Simulation summary

Task: estimate the HSE12s result for Sc<sub>2</sub>ZrN<sub>3</sub> in Immm, No. 71.
Answer: density of states within about 0.2 eV of the Fermi level 0.158 states/eV per atom, shear modulus (Hill average) 187.2 GPa, Young's modulus (Hill average) 447.3 GPa, Poisson's ratio (Hill average) 0.195, longitudinal speed of sound in a polycrystal 9.547 km/s and transverse speed of sound in a polycrystal 5.879 km/s

Q: What does rev-vdW-DF2 give for CaHfSb in P4/nmm, No. 129?
A: The calculated band gap is 0.00 eV.

Task: estimate the HSE06 hybrid DFT result for CaGa<sub>2</sub>Al<sub>2</sub> in P4/nmm, No. 129.
Answer: formation energy -0.33 eV/atom

Q: What does DFT (PBEsol) give for cubic BAs in F-43m, No. 216 (+3% uniaxial strain along [001])?
A: The lowest optical phonon at the zone centre (negative if imaginary) is 676.2 cm⁻¹.